First-principles data

crystal, symmetry, method, remark, mixing energy relative to LiAg3O2 and LiNa3O2 in the Ibam structure [meV per atom]
LiNa2AgO2, "C2/c, monoclinic", DFT-PBEsol, doubtful: it includes the strain energy of another functional's geometry, -78.38